{"compound": "Cu2ZnGeS2Te2", "space_group": "Fmm2, no. 42", "system": "substitutional Bi on the Ge site, 1 of 4 replaced", "method": "SevenNet-0 (machine-learned potential)", "ΔE_sub [eV]": 0.17}
{"compound": "CoPtGe4", "space_group": "R-3m, no. 166", "method": "PET-OMat-S (machine-learned potential)", "formation energy [eV per atom]": -0.24}
{"compound": "MoVC2", "space_group": "P-3m1", "system": "(10-10) surface, 7.4 Å film", "method": "r²SCAN", "computed energy gap [eV]": 0.00}
{"compound": "Sc4InSnC2", "space_group": "P-6m2", "system": "Ta substituting for Sc (site 1 of 2), 1 in 16", "method": "r2SCAN+D3(BJ)-ATM+SOC", "remark": "doubtful", "ΔE_sub [eV]": 0.19}
{"compound": "YAlGeO5", "space_group": "Pbam", "system": "Ga substituting for Al, 1 in 4", "method": "HSE06", "computed largest gap near EF [eV]": 5.832, "computed HOMO-LUMO energy gap ΔEHL [eV]": 5.832}
{"compound": "ZrNb2WN4", "space_group": "P3m1, no. 156", "method": "PBEsol", "frequency of the lowest Γ-point optical mode (negative values denote imaginary frequencies) [cm-1]": 90.09}
{"compound": "(110) MgRuCoGe surface", "space_group": "F-43m, no. 216", "system": "t_film = 6.3 Å", "method": "r2SCAN+rVV10", "remark": "doubtful: the cells may be in different spin or electronic states, so their differences needn't come from the stated change", "electron work function [eV]": 4.20}
{"compound": "(10-10) Ba2Cu6P3 surface", "space_group": "P-62m, no. 189", "system": "t_film = 20.0 Å", "method": "HSE06", "computed energy gap [eV]": 0.00}
{"compound": "VCr2Co3Rh2", "space_group": "C2/m, no. 12", "method": "SevenNet-0 (machine-learned potential)", "B0 [GPa]": 217}
{"compound": "Mg2RuH4", "space_group": "Cmcm", "system": "Sr substituting for Mg, 1 in 16", "method": "HSE06", "computed largest gap near EF [eV]": 1.583, "computed HOMO-LUMO energy gap ΔEHL [eV]": 1.583}
{"compound": "Si5C", "space_group": "P2/m, no. 10", "system": "neutral Si vacancy (site 5 of 5), silicon-rich, 48 atoms/cell", "method": "HSE06", "remark": "doubtful: it includes the strain energy of another functional's geometry", "formation enthalpy [eV]": 1.66}
{"compound": "Ta8Nb", "space_group": "I4/mmm, no. 139", "method": "MACE-MPA-0 (machine-learned potential)", "remark": "without LO-TO splitting", "maximum zone-center phonon frequency (no LO-TO splitting) [cm-1]": 160}
{"compound": "BaAg6In6", "space_group": "C2/m, no. 12", "system": "neutral In vacancy (site 2 of 3), supercell of 26 atoms", "method": "r²SCAN", "D(E) averaged from about 0.4 eV below to about 0.4 eV above EF [states/eV per atom]": 0.361}
{"compound": "ZrAuAl2", "space_group": "P4/mmm, no. 123", "method": "LDA (VWN)", "D(E) averaged from about 0.4 eV below to about 0.4 eV above EF [states/eV per atom]": 0.405}
{"compound": "Ag3CuIn", "space_group": "Pnma", "system": "(100) surface, 7.0 Å film", "method": "LDA", "electron work function [eV]": 4.47}
{"compound": "Rb2TcCl2Br4", "space_group": "I4/mmm, no. 139", "method": "PBEsol", "frequency of the lowest Γ-point optical mode (negative values denote imaginary frequencies) [cm-1]": 25.71}
{"compound": "Zn7Se2Te5", "space_group": "Cm", "system": "Sb substituting for Te (site 1 of 5), 1 in 15", "method": "r²SCAN", "lattice parameter along the a axis [angstrom]": 7.322, "lattice constant b [angstrom]": 4.227, "c-axis lattice parameter [angstrom]": 24.40, "avg. dopant–NN distance (4 neighbors) [angstrom]": 2.582, "relative change in volume per atom [%]": -0.132}
{"compound": "Ca2NiCu", "space_group": "R3m, no. 160", "method": "MACE-MPA-0 (machine-learned potential)", "frequency of the lowest Γ-point optical mode (negative values denote imaginary frequencies) [cm-1]": 106.3}
{"compound": "(001) wolframite-type indium vanadate surface", "system": "t_film = 9.8 Å", "method": "r²SCAN", "ionization energy [eV]": 7.08}
{"compound": "(100) WAg surface", "space_group": "Cmme, no. 67", "system": "t_film = 9.4 Å", "method": "r²SCAN", "D(E) averaged from about 0.2 eV below to about 0.2 eV above EF [states/eV per atom]": 0.566}
{"compound": "Cs2Ga2As2O", "system": "(110) film, about 8 Å thick (on the ordered crystal's own axes), with K for the outermost Cs", "method": "LDA", "electron affinity (EA) [eV]": 2.64}
{"compound": "ScAuAl", "space_group": "P-62c, no. 190", "method": "PBEsol", "formation energy [eV per atom]": -0.81}
{"compound": "cubic titanium disulfide", "method": "SOGGA", "formation energy [eV per atom]": -1.32, "expt.": "TiS2 (hexagonal, P-3m1): formation enthalpy = -407.1 kJ/mol (298 K)"}
{"compound": "(110) Ti5Mn4Co surface", "space_group": "P4/mmm, no. 123", "system": "t_film = 6.2 Å", "method": "r²SCAN", "remark": "doubtful", "electron work function [eV]": 4.43}